* titanium monocarbide, film with its surfaces parallel to the (001) planes, approximately 9 Å thick, with Hf on the outermost Ti sites: WC mean density of states in a window of roughly ±0.2 eV centred on EF 0.184 states/eV per atom
* (11-20) Si2CGe surface (P3m1), 5.2-Å-thick slab: PBE mean density of states in a window of roughly ±0.2 eV centred on EF 0.492 states/eV per atom
* 4H-Cu (P63/mmc): RPBE mean density of states in a window of roughly ±0.2 eV centred on EF 0.307 states/eV per atom, mean Fermi velocity ⟨vF⟩ 9.776 10⁵ m/s
* TiZrNTe2 (R3m): optB88-vdW mean density of states in a window of roughly ±0.2 eV centred on EF 0.401 states/eV per atom
* Sr2CuO4, film with its surfaces parallel to the (001) planes, ~12 Å thick, indexed on the ordered crystal's axes, outermost Sr replaced by Pb: LDA (remark: doubtful) mean density of states in a window of roughly ±0.2 eV centred on EF 0.330 states/eV per atom
* MoCrSi2 (P2_1): LDA mean density of states in a window of roughly ±0.2 eV centred on EF 0.783 states/eV per atom, spin polarization ratio near the Fermi energy 14.93 %, maximum site-projected spin moment 1.073 μ_B
* η-AuSn4 (Ccce): PBEsol mean density of states in a window of roughly ±0.2 eV centred on EF 0.474 states/eV per atom
* hexagonal close-packed nickel: WC mean density of states in a window of roughly ±0.2 eV centred on EF 1.893 states/eV per atom, mean Fermi velocity ⟨vF⟩ 2.244 10⁵ m/s, spin polarization ratio near the Fermi energy -82.20 %, maximum site-projected spin moment 0.645 μ_B [experiment: Ni (fcc, Fm-3m): ordered moment = 0.6 μB (for Ni, 0 K, neutron diffraction)]
* NbNi3 (Pmmn), (100) surface, 8.4 Å film: PBEsol mean density of states in a window of roughly ±0.2 eV centred on EF 0.747 states/eV per atom
* (10-10) Ti2NbAl3 surface (P-3m1), 3.9-Å-thick slab: PBEsol mean density of states in a window of roughly ±0.2 eV centred on EF 1.068 states/eV per atom
* Hf2ZrSe3Te3 (Cm), 2D slab, 1-layer: PBE+D3(BJ) mean density of states in a window of roughly ±0.2 eV centred on EF 0.203 states/eV per atom
* Ti2Cu (I4/mmm), (001) surface, 21.2 Å film: PBEsol mean density of states in a window of roughly ±0.2 eV centred on EF 1.149 states/eV per atom
* FeCl2 (R-3m), sheet, 3 layers: PW91 mean density of states in a window of roughly ±0.2 eV centred on EF 0.751 states/eV per atom, spin polarization ratio near the Fermi energy -100 %, maximum site-projected spin moment 3.429 μ_B
* In2AgSn (P4/mmm): PBEsol mean density of states in a window of roughly ±0.2 eV centred on EF 0.442 states/eV per atom
* (001) Ti3CN2 surface (Immm), 9.0-Å-thick slab: PBEsol mean density of states in a window of roughly ±0.2 eV centred on EF 0.480 states/eV per atom
* (001) Ti2Ag surface (I4/mmm), 6.0-Å-thick slab: WC mean density of states in a window of roughly ±0.2 eV centred on EF 2.323 states/eV per atom